With GGA-PBEsol, we obtain for V7Ge in Pm-3 a bulk modulus of 198 GPa.
With G0W0 from r²SCAN (with r²SCAN's spin-orbit coupling added), we obtain for AgRb₂Se₄V in Fddd a computed least direct gap by G0W0 with spin-orbit coupling of 2.42 eV and a computed excess of the least direct gap over the band gap by G0W0 with spin-orbit coupling of 0.12 eV.
Calculations on the AuGaSr (010) surface in Imm2 with r²SCAN+rVV10 yield a work function of 2.39 eV.
Calculations on BiPd₉Ti₂ in P4/mmm with r2SCAN meta-GGA yield a net magnetic moment of 0.00 μB per atom.